First-principles data

PET-MAD-S 1.6 (machine-learned potential) predicts that a substitutional selenium impurity at the tellurium site (Se_Te) in rhombohedral AsSn2Te (space group #166) (1/7 substitution) has an energy of substitution of -0.19 eV.